Computed values

Q: What does LAK on r²SCAN geometries give for an In atom (bonded to 6 O; 3.10 Å from the defect) at interstitial H (charge -1; as a hydroxyl; nearest metals In at 2.5 Å, Ga at 2.6 Å, In at 2.8 Å, In at 2.8 Å and Zn at 2.9 Å) in low-density amorphous structure of InGaZnO$_{4}$ at 5.53 grams per cubic centimetre (remark: such values missed their lab check, which had only other elements; a learned potential made the glass; it may ionize in a larger cell; metals trap two of the electrons, and in HSE06 such forms are almost never as stable as charge +1)?
A: The QCC C_Q for In-115 is -98 MHz.